Simulation summary

r²SCAN gives Ca3Hg3Sb4 (#11) a volume of 30 Å³/atom.
r²SCAN gives a (01-18)-oriented surface of Mn3Fe3Si2 (#160) a surface energy of 1.9 J/m2.
phonons alone in r²SCAN, at 300 K gives ScV2MoC3H (#160) a mean free path of electrons at 300 K in r2SCAN of 2.6 nm.
r²SCAN with independent particles and HSE06's gap, at 589 nm gives CdI2-type SiS2 (P-3m1) (gap: HSE06, wavelength: 589, thickness: 500) a refractive index at 589 nm, if that lies below the direct gap of 2.74 and a birefringence at 589 nm, if that lies below the direct gap of 0.249.
HSE06 gives TlCuF6 (#148) (temperature: 300) a share of the heat-carrying phonons' scattering that is by four-phonon collisions at 300 K by the Boltzmann equation in HSE06 of 15.4 % and a free path beyond which half of the heat is carried at 300 K by the Boltzmann equation in HSE06 of 43.5 nm.
PBEsol predicts that Th3PaC4 (#65) has a logarithmic mean energy of the phonons that couple of 23.5 meV, a London penetration depth without defects of 62 nm, a coherence length without defects of 18 nm, a spread of the superconducting gap over the Fermi surface of 16 % and a product of λ and the phonons' mean square energy of 825 meV².
HSE06 predicts that Pb2SnO6 (#136) has a calculated least direct gap of 1.00 eV, a density of 8.78 g/cm³ and an energy above competing phases of 12 meV/atom.
r²SCAN predicts that a (1 3 1)-oriented surface of Ti2NbC2 (#15) has a surface energy of 2.0 J/m2.